Formula; Space group; Theory; Optical reflectivity R at 450 nm [%]; Optical reflectivity R at 550 nm [%]; Optical reflectivity R at 633 nm [%]; Optical reflectivity R at 650 nm [%]
Ge5SbTe4; I4/mmm; r²SCAN+rVV10; 82; 80; 82; 82
Ca3Cu2Ag4; C2/m; r²SCAN; 63; 72; 70; 69
Sc4ZrRu; P4/mmm; r²SCAN; 48; 45; 50; 52
Sc4C2F3; P-3m1; r²SCAN+rVV10; 24; 27; 21; 18